{"compound": "TaNO", "space_group": "I41md, #109", "system": "+1.5% (001) biaxial strain, out-of-plane dimension fixed", "method": "DFT (PBEsol)", "remark": "doubtful: two programs disagree under PBEsol", "birefringence n∥ − n⊥ relative to the optic axis": -0.114}
{"compound": "Sc2RuPt", "space_group": "P4/mmm", "system": "+2% biaxial strain in the (100) plane", "method": "PET-OMAD-S (machine-learned potential)", "E_strained − E_unstrained [meV/atom]": 9.737, "average in-plane stress (σxx + σyy)/2 (tensile > 0) [GPa]": 4.613}